Computed values

Formula & Symmetry & System & Functional & Result \\
\hline
monoclinic BaSrTl$_4$O$_4$ & P2/m, monoclinic & - & HSE06+D3(BJ) & calculated bandgap 2.06 eV \\
LaAl3Si & I4mm & In substituting for Al (5-fold site), 1 in 15 & LAK & near-Fermi-level density of states (DOS, window half-width ≈ 0.4 eV) 0.404 states/eV per atom \\